DFT results

With r2SCAN, we obtain for 1/6[11-2](111) slip in CdTe (cadmium(II) telluride) (No. 216) (glide set, p = 10×10²⁰ cm⁻³) (remark: not checked against measurements) a γus (normal relaxation only) of 424 mJ/m², a normalised shear displacement at the peak of the γ-line, out-of-plane relaxation only of 0.5, a τ_max (relaxed only along the normal) of 5.64 GPa and a generalised stacking fault energy at complete slip, with relaxation restricted to the normal direction of 10.0 mJ/m².